Simulation summary

* Fe₃Al(100) slab [I4/mmm], 4.0 Å film: HSE06 calculated energy band gap 0.00 eV; vs measured: bulk Fe3Al (Fm-3m): band gap 0 eV (metallic, no gap)
* Ca2Al7Ga [C222]: HSE06 calculated energy band gap 0.00 eV
* Sr₂MgIn₂(100) slab [P4/mbm], 7.9 Å film: HISS calculated energy band gap 0.00 eV
* La₃YLu₄O₁₂ [Pm]: HSEsol calculated energy band gap 6.30 eV
* LaY₃Sc₄Pt₈ [I4/mmm]: r2SCAN calculated energy band gap 0.00 eV
* CdSnZnO₃ [P2₁/m]: HISS calculated energy band gap 2.19 eV
* D03 Ta₃W(110) slab, 4.6 Å film: r²SCAN+SOC calculated energy band gap 0.00 eV
* RuFeIr₄ [Pmmm]: HSE03 calculated energy band gap 0.00 eV